| Formula | Symmetry | Case | Theory | Remark | Result |
|---|---|---|---|---|---|
| PbSn2ZnSe2S2 | Cm | - | DFT (r2SCAN) | - | orientationally averaged electronic relative permittivity ε_r,∞ 9.770; direction-averaged n(0) 3.126 |
| monoclinic Ba₂CaSnSeS₃ | Pm | - | DFT (r2SCAN) | - | orientationally averaged electronic relative permittivity ε_r,∞ 6.058; direction-averaged n(0) 2.461 |
| monoclinic HgZn₂Te₃ | C2 | - | DFT (PBEsol) | doubtful | orientationally averaged electronic relative permittivity ε_r,∞ 15.53; direction-averaged lattice contribution to the thermal conductivity at room temperature 0.878 W m-1 K-1; mean phonon thermal conductivity κ_ph at room temperature, excluding phonon-isotope scattering 0.881 W m-1 K-1; direction-averaged n(0) 3.940 |
| monoclinic BaAg₂SiTe₂SSe | Cm | - | DFT (PBEsol) | doubtful | orientationally averaged electronic relative permittivity ε_r,∞ 8.879; direction-averaged n(0) 2.980 |
| orthorhombic RbO₂Cl | Cmcm | - | DFT (PBEsol) | - | orientationally averaged electronic relative permittivity ε_r,∞ 2.600; direction-averaged n(0) 1.612 |
| tetragonal Be₂Cd₂STe₃ | P4̄m2 | keeping the Be₂Zn₂STe₃ lattice | DFT (PBEsol) | doubtful | orientationally averaged electronic relative permittivity ε_r,∞ 8.629; direction-averaged n(0) 2.938 |
| CsMgAuSeS | C2/m | - | DFT (r2SCAN) | - | orientationally averaged electronic relative permittivity ε_r,∞ 4.482; direction-averaged n(0) 2.117 |
| rhombohedral K₃AuSe₂ | R3̄c | - | SOGGA11 | - | orientationally averaged electronic relative permittivity ε_r,∞ 3.457; direction-averaged n(0) 1.859; birefringence n_∥ − n_⊥ relative to the optic axis 0.323 |
| tetragonal Hg₂SiGeP₄ | I4̄ | - | DFT (PBEsol) | doubtful | orientationally averaged electronic relative permittivity ε_r,∞ 15.51; direction-averaged n(0) 3.939 |
| cubic Fr₂TlInI₆ | Fm3̄m | - | HLE16 | - | orientationally averaged electronic relative permittivity ε_r,∞ 3.724; direction-averaged n(0) 1.930; birefringence n_∥ − n_⊥ relative to the optic axis 0.000 |
| orthorhombic Cs₂Mg₃SiAs₄ | C222 | - | DFT (r2SCAN) | - | orientationally averaged electronic relative permittivity ε_r,∞ 6.276; direction-averaged n(0) 2.505 |
| RbKS5 | Cm | on the lattice of RbKSe5 | EV93 | - | orientationally averaged electronic relative permittivity ε_r,∞ 4.078; direction-averaged n(0) 2.019 |
| tetragonal Li₂Ca₂AsP | P4̄m2 | - | DFT (PBEsol) | - | orientationally averaged electronic relative permittivity ε_r,∞ 6.500; direction-averaged n(0) 2.549; birefringence n_∥ − n_⊥ relative to the optic axis 0.002 |
| monoclinic KNa₃SiCN₄ | Cm | - | DFT (r2SCAN) | - | orientationally averaged electronic relative permittivity ε_r,∞ 3.143; direction-averaged n(0) 1.773 |
| tetragonal CuBS₂ | I4̄2d | - | DFT (PBEsol) | - | orientationally averaged electronic relative permittivity ε_r,∞ 8.666; direction-averaged n(0) 2.944 |
| rhombohedral Sr₃Be₃SbAs₂H₃ | R3 | - | PBEsol+D3(BJ) | - | orientationally averaged electronic relative permittivity ε_r,∞ 9.296; direction-averaged n(0) 3.049 |